{"compound": "Si(001)-(2×1):H surface (termination intact outside the sites involved)", "system": "band of the twist of SiH2 bonded to Ge and Si (mixed with the rock of SiH3 bonded to Si; wag of SiH2 bonded to Ge and Si; one mode per cell) at the reacting site after the step Si2H6(g) → Si2H5* + H* (at the two atoms of one dimer (bare Si and bare Ge)), 2.4 nm² surface cell", "method": "PBEsol", "remark": "not checked against measurements; the product may have lower forms; rough, from few k-points", "IIR per cell (in-plane, x + y) [km/mol]": 83}
{"compound": "α-cristobalite SiO2(101) surface with 4.9 single silanol groups per nm²", "system": "band of the Hf-N stretch of N bonded to two C and Hf (mixed with the rock of CH3 bonded to N; one mode per cell) at the reacting site after the step O-H* + HfCp(NMe2)3 → O-Hf(C5H5)(NMe2)2* + HNMe2, 1.6 nm² surface cell", "method": "PBEsol", "remark": "not checked against measurements; the product may have lower forms; rough, from few k-points", "IIR per cell (in-plane, x + y) [km/mol]": 19}